Computed values

compound, symmetry, case, functional, remark, result
Na2Li2NpO5 (sodium lithium neptunium oxide), "Cm, #8", "(010) surface, 9.0 Å film", HSE12s, -, ionization potential 5.64 eV
Nb4ZnSnC2 (niobium zinc tin carbide), "P-6m2, #187", "neutral tin antisite on the niobium site (Sn_{Nb}) (site 1 of 2), 32-atom cell", r2SCAN meta-GGA, -, mean outward shift of the defect site's first shell of neighbours 0.078 Å; largest shift of a host atom 0.130 Å
NbS2 (niobium disulphide), "P-6m2, #187", "sheet, 2 layers", vdW-DF-C09, -, density of states within about 0.2 eV of the Fermi level 0.859 states/eV per atom
Sr2CoPtO6 (strontium cobalt platinum oxide), "I4/m, #87", -, HSE06 hybrid DFT, -, net moment 0.30 μB per atom
Mo4S3SeTe4, "P3m1, #156", "bromine incorporated on the tellurium sublattice (Br_{Te}) (site 1 of 4), 1 in 12", r2SCAN+rVV10, -, substitution energy -0.10 eV
GaAl2PSb2, Cm, -, DFT (PBEsol), -, mean electron mass 0.23 electron masses
Zr4V2C3N3, "P3m1, #156", "neutral missing nitrogen atom (Va_{N}) (next to 6 V), 36-atom cell, from the pure elements", DFT (PBEsol), -, defect formation energy 0.96 eV
intermetallic Fe4IrAl5, "P4/mmm, #123", "(110) surface, 6.1 Å film", r2SCAN meta-GGA, -, net moment 1.02 μB per atom
In2GaAs3, R3, "Fe substituting for Ga (site 1 of 2), 1 in 4", HSE06 hybrid DFT, doubtful: it includes the strain energy of another functional's geometry, substitution energy 1.27 eV
Ti3Ir2Zn3, P-62m, -, r2SCAN meta-GGA, -, volume 15.6 Å³ per atom
CaMgAgAu4, I-4m2, -, HSE06 hybrid DFT, -, energy of formation -0.50 eV per atom
cryolite (trisodium hexafluoroaluminate), -, "germanium incorporated on the aluminum sublattice (Ge_{Al}), 1 in 4", DFT (PBEsol), doubtful: two programs disagree under PBEsol, substitution energy 6.36 eV